{"compound": "(001) Bi1 In1 S3 surface", "space_group": "Pnma, orthorhombic", "system": "6.5 Å thick", "method": "HISS", "remark": "doubtful: it includes the strain energy of another functional's geometry", "γ_surf [J m⁻²]": 0.1}
{"compound": "N4 Si2 Sn1", "space_group": "Cc, monoclinic", "system": "neutral missing Sn atom, 28 atoms per supercell, pure elements as reference", "method": "LAK", "remark": "doubtful: it includes the strain energy of another functional's geometry", "defect formation energy [eV]": 6.6}
{"compound": "(110) F8 Fe2 Hf1 surface", "space_group": "I4̄2m, tetragonal", "system": "10.4 Å thick", "method": "hybrid DFT (HSE06)", "largest on-site spin moment [μB]": 3.609}
{"compound": "Ag2CuSiS4", "space_group": "I-4", "system": "In substituting for Si, 1 in 4", "method": "DFT (r2SCAN)", "unit-cell edge length a [angstrom]": 5.595, "length of lattice vector c [angstrom]": 10.53, "average distance from the dopant site to its 4 nearest neighbors [angstrom]": 2.451, "ΔV/V (per-atom volumes) [%]": 2.393}
{"compound": "I3 Mn1 Rb1", "space_group": "P1̄, triclinic", "system": "neutral missing I atom (2-fold site), supercell size: 30 atoms", "method": "BLYP", "net magnetic moment of the simulation cell (spin only) [μB]": 1, "largest on-site spin moment [μB]": 4.597}
{"compound": "Nb3 Ni2 Si4 Ta1", "space_group": "Cm, monoclinic", "method": "DFT (r2SCAN)", "mean interatomic distance between niobium and its 15 nearest neighbouring atoms [angstrom]": 2.909, "mean interatomic distance between tantalum and its 15 nearest neighbouring atoms [angstrom]": 2.908}
{"compound": "Au5 Sc1", "system": "slab model of the (010) surface, thickness t ≈ 8 Å", "method": "hybrid DFT (HSE06)", "near-Fermi-level density of states (DOS, window half-width ≈ 0.2 eV) [states/eV per atom]": 0.353}
{"compound": "Ca1 Ga2 Ru1", "space_group": "R3̄m, rhombohedral", "method": "DFT (r2SCAN)", "unit-cell edge length a [angstrom]": 4.196, "length of lattice vector c [angstrom]": 15.79}
{"compound": "Co2 P2 Zr1", "system": "slab model of the (100) surface, approximately 7 Å thick, indexed in the ordered unit cell, with Cu on the outermost Co sites", "method": "DFT-PBEsol", "work function [eV]": 4.6}
{"compound": "Ni10InSn5", "space_group": "Immm", "method": "HSE03", "calculated energy band gap [eV]": 0.0}
{"compound": "Cd1 Mg1 S1 Te1", "space_group": "R3m, rhombohedral", "method": "hybrid DFT (HSE06)", "atomic volume [Å³ per atom]": 29}
{"compound": "(100) ordered AlP₀.₄As₀.₆ surface", "space_group": "C2, monoclinic", "system": "8.8 Å thick", "method": "PET-MAD-S 1.6 (machine-learned potential)", "γ_surf [J m⁻²]": 1.6}
{"compound": "Pb2SeTe", "space_group": "C2/m", "system": "neutral Se vacancy (site 2 of 2), 36-atom cell, from the pure elements", "method": "DFT-PBEsol", "defect formation energy [eV]": 2.3}
{"compound": "(010) P1 Sb1 Sn1 Zn1 surface", "space_group": "Cc, monoclinic", "system": "12.7 Å thick", "method": "hybrid DFT (HSE06)", "conduction band minimum below the vacuum level [eV]": 4.3}
{"compound": "Ca2Ir3RhP4", "space_group": "C222", "system": "S substituting for P (site 1 of 3), 1 in 12", "method": "r²SCAN+SOC", "remark": "doubtful: it includes the strain energy of another functional's geometry", "energy of substitution [eV]": 0.8}
{"compound": "In3AlAs4", "space_group": "P3m1", "system": "(11-20) surface, 10.5 Å film", "method": "DFT-PBEsol", "conduction band minimum below the vacuum level [eV]": 4.1}
{"compound": "WRh3", "space_group": "P63/mmc", "system": "(10-10) surface, 14.1 Å film", "method": "r²SCAN+SOC", "remark": "doubtful: it includes the strain energy of another functional's geometry", "γ_surf [J m⁻²]": 2.6}
{"compound": "(001) In1 Zr2 surface", "space_group": "C2/m, monoclinic", "system": "6.9 Å thick", "method": "DFT-PBEsol", "near-Fermi-level density of states (DOS, window half-width ≈ 0.2 eV) [states/eV per atom]": 1.135}
{"compound": "Fr2 Se3", "space_group": "Cc, monoclinic", "system": "neutral missing Fr atom (7-fold site), supercell size: 30 atoms", "method": "DFT-PBEsol", "remark": "doubtful", "net magnetic moment of the simulation cell (spin only) [μB]": 0.499, "largest on-site spin moment [μB]": 0.085}
{"compound": "G-phase MnAl₁₂", "method": "SCAN", "near-Fermi-level density of states (DOS, window half-width ≈ 0.4 eV) [states/eV per atom]": 0.285}
{"compound": "ordered Mo₀.₃₇₅W₀.₆₂₅N", "space_group": "C2/m, monoclinic", "method": "DFT (r2SCAN)", "heat of formation [eV per atom]": -0.4}
{"compound": "LaFe2AlO6", "space_group": "Imm2", "system": "(100) surface, 5.6 Å film", "method": "HSE03", "conduction band minimum below the vacuum level [eV]": 3.6}
{"compound": "(112̄0) Mg2 Se4 Te1 Zn3 surface", "space_group": "R3m, rhombohedral", "system": "6.2 Å thick", "method": "SOGGA", "calculated energy band gap [eV]": 2.0}
{"compound": "Ba3 Hf2 Mn1 O9", "space_group": "P3̄m1, trigonal", "system": "neutral Li interstitial, supercell size: 30 atoms", "method": "BLYP", "calculated HOMO-LUMO gap [eV]": 0.000}